formula & space group & method & result \\
\hline
YBiF$_{6}$ & #225 & DFT (r2SCAN) & field gradient Vzz (Y) 0.00 ×10²¹ V/m²; field gradient Vzz (Bi) 0.00 ×10²¹ V/m²; field gradient Vzz (F) 6.37 ×10²¹ V/m²; field gradient's asymmetry (F) 0.00 \\
Zr$_{4}$MoZn$_{3}$ & #123 & DFT (r2SCAN) & shear modulus 45.7 GPa; Young's modulus 121 GPa; Poisson ratio 0.33; density 7.35 g/cm³; hydrostatic bulk modulus 118 GPa; universal anisotropy index 0.31 \\